a free-standing (-101) film of 8 cation layers cut from monoclinic (P21/c) HfO2, with 1 HCl taken up on each face per 35 Å² cell by r2SCAN+rVV10 (remark: not checked against measurements) → cation Bader charge averaged over cation layer 1 on both sides (layer 1 = outermost) 2.62 e, cation Bader charge averaged over cation layer 2 on both sides (layer 1 = outermost) 2.65 e, cation Bader charge averaged over cation layer 3 on both sides (layer 1 = outermost) 2.65 e, cation Bader charge averaged over cation layer 4 on both sides (layer 1 = outermost) 2.65 e
freestanding ZrO2 membrane with (010) faces and 6 cation layers, derived from the antipolar orthorhombic Pbca polymorph, indexed on a 10.1 × 5.3 × 5.1 Å cell, at +1.5% biaxial strain, bare by r2SCAN+rVV10 (remark: not checked against measurements) → cation Bader charge averaged over cation layer 1 on both sides (layer 1 = outermost) 2.60 e, cation Bader charge averaged over cation layer 2 on both sides (layer 1 = outermost) 2.68 e, cation Bader charge averaged over cation layer 3 on both sides (layer 1 = outermost) 2.68 e
free-standing (100) slab of monoclinic (P21/c) Hf0.5Zr0.5O2 with 6 cation layers, Hf and Zr in alternate planes, at -3% biaxial strain, bare by r2SCAN+rVV10 (remark: not checked against measurements) → cation Bader charge averaged over cation layer 1 on both sides (layer 1 = outermost) 2.58 e, cation Bader charge averaged over cation layer 2 on both sides (layer 1 = outermost) 2.65 e, cation Bader charge averaged over cation layer 3 on both sides (layer 1 = outermost) 2.66 e
free-standing SnO2(110) (α-PbO2-type parent phase, Pbcn, No. 60, thickness of 4 cation layers), indexed on a 4.7 × 5.7 × 5.2 Å cell, bare by r2SCAN+rVV10 (remark: not checked against measurements) → cation Bader charge averaged over cation layer 1 on both sides (layer 1 = outermost) 2.52 e, cation Bader charge averaged over cation layer 2 on both sides (layer 1 = outermost) 2.60 e
free-standing rs-MgO(210) (bulk space group Fm-3m, thickness of 14 cation layers), bare by r2SCAN+rVV10 (remark: not checked against measurements) → cation Bader charge averaged over cation layer 1 on both sides (layer 1 = outermost) 1.67 e, cation Bader charge averaged over cation layer 2 on both sides (layer 1 = outermost) 1.66 e, cation Bader charge averaged over cation layer 3 on both sides (layer 1 = outermost) 1.67 e, cation Bader charge averaged over cation layer 4 on both sides (layer 1 = outermost) 1.67 e, cation Bader charge averaged over cation layer 5 on both sides (layer 1 = outermost) 1.67 e, cation Bader charge averaged over cation layer 6 on both sides (layer 1 = outermost) 1.67 e
a free-standing (0001) film of 6 cation layers cut from wurtzite (P63mc) GaN, 2×2 cell, with 3 × (NH2⁻ added on the positive face and H⁺ added on the negative face) per 35 Å² cell by r2SCAN+rVV10 (remark: not checked against measurements) → average net cation charge from Bader analysis in cation layer 1, counted from the face with positive bound charge 1.62 e, average net cation charge from Bader analysis in cation layer 2, counted from the face with positive bound charge 1.62 e, average net cation charge from Bader analysis in cation layer 3, counted from the face with positive bound charge 1.62 e, average net cation charge from Bader analysis in cation layer 4, counted from the face with positive bound charge 1.62 e, average net cation charge from Bader analysis in cation layer 5, counted from the face with positive bound charge 1.62 e, average net cation charge from Bader analysis in cation layer 6, counted from the face with positive bound charge 1.63 e